{"compound": "K2NbCl6", "space_group": "P-3m1", "system": "(10-10) surface, 11.9 Å film", "method": "DFT (PBEsol)", "workfunction [eV]": 3.61}
{"compound": "CoNiSi", "space_group": "Pnma, No. 62", "system": "(110)-oriented surface, 5.9 Å film", "method": "hybrid DFT (HSE06)", "workfunction [eV]": 4.57}
{"compound": "BaCu₂Al", "space_group": "Pmmn, No. 59", "system": "(010)-oriented surface, 3.5 Å film", "method": "hybrid DFT (HSE06)", "remark": "doubtful", "workfunction [eV]": 3.58}
{"compound": "Sr5Ca2", "space_group": "C2/c", "system": "(001) surface, 10.6 Å film", "method": "DFT (r2SCAN)", "workfunction [eV]": 2.57}
{"compound": "BaSrZn2Sn2", "space_group": "P-3m1", "system": "(11-20) surface, 9.2 Å film", "method": "optB88-vdW", "workfunction [eV]": 3.39}
{"compound": "Ti₅Co₄Al", "space_group": "P4/mmm, No. 123", "system": "(101)-oriented surface, 5.7 Å film", "method": "DFT (PBEsol)", "workfunction [eV]": 4.20}
{"compound": "IrCu", "system": "(110)-cut slab, about 8 Å thick ({110} on the underlying tetragonal axes), with Ag for the outermost Cu", "method": "DFT (r2SCAN)", "workfunction [eV]": 5.05}
{"compound": "AgCu4", "space_group": "I4/mmm", "system": "(110) surface, 5.6 Å film", "method": "hybrid DFT (HSE06)", "workfunction [eV]": 4.37}
{"compound": "CoPdP", "space_group": "P4/nmm, No. 129", "system": "(100)-oriented surface, 3.6 Å film", "method": "DFT (PBEsol)", "workfunction [eV]": 4.89}
{"compound": "Mg₂LaPd", "space_group": "Cmcm, No. 63", "system": "(001)-oriented surface, 12.4 Å film", "method": "hybrid DFT (HSE06)", "workfunction [eV]": 3.25}
{"compound": "HfZrCN", "space_group": "P3m1, No. 156", "system": "(112̄0)-oriented surface, 6.4 Å film", "method": "BEEF-vdW", "workfunction [eV]": 3.64}
{"compound": "ScHfAg", "system": "(001) film, about 12 Å thick ({001} on the underlying tetragonal axes)", "method": "DFT (r2SCAN)", "workfunction [eV]": 3.77}
{"compound": "MoVC₂", "space_group": "P3̄m1, No. 164", "system": "(101̄0)-oriented surface, 7.4 Å film", "method": "DFT (PBEsol)", "workfunction [eV]": 4.64}
{"compound": "MoAl₄", "space_group": "I4/m, No. 87", "system": "(110)-oriented surface, 9.3 Å film", "method": "DFT (r2SCAN)", "workfunction [eV]": 4.11}
{"compound": "ScMoC₂", "space_group": "P6₃/mmc, No. 194", "system": "(112̄0)-oriented surface, 7.8 Å film", "method": "DFT (r2SCAN)", "workfunction [eV]": 3.64}
{"compound": "CaPd4Ge2", "space_group": "P42/mnm", "system": "(001) surface, 9.6 Å film", "method": "DFT (r2SCAN)", "workfunction [eV]": 4.05}
{"compound": "RhMn₃Te₈", "system": "neutral Rh antisite on the Mn site in a sheet, 36-atom cell", "method": "hybrid DFT (HSE06)", "workfunction [eV]": 4.88}
{"compound": "ScZrTi₂P₂", "space_group": "I4mm, No. 107", "system": "(100)-oriented surface, 7.3 Å film", "method": "N12", "workfunction [eV]": 3.34}
{"compound": "SmScSi", "space_group": "I4/mmm, No. 139", "system": "(001)-oriented surface, 7.8 Å film", "method": "HSE12s", "workfunction [eV]": 2.26}
{"compound": "LaTaSi₃", "system": "(112̄0)-cut slab, about 9 Å thick (on the ordered crystal's own axes), with Ge for the outermost Si", "method": "HISS", "workfunction [eV]": 4.38}
{"compound": "La₆Ag₅Al", "space_group": "Cmmm, No. 65", "system": "(010)-oriented surface, 8.0 Å film", "method": "hybrid DFT (HSE06)", "workfunction [eV]": 2.98}
{"compound": "W₂SnTeS₃Se₂", "system": "2D slab", "method": "r2SCAN+rVV10", "remark": "doubtful", "workfunction [eV]": 4.97}
{"compound": "TaRh", "space_group": "P4/mmm, No. 123", "system": "(101)-oriented surface, 4.6 Å film", "method": "DFT (LDA)", "workfunction [eV]": 4.99}
{"compound": "Hf₄Rh₃Zn", "space_group": "I4/mmm, No. 139", "system": "(100)-oriented surface, 11.6 Å film", "method": "r2SCAN+SOC", "remark": "doubtful: the cells may differ in a second way, such as a distortion that only some of them made, so their differences needn't come from the stated change", "workfunction [eV]": 4.16}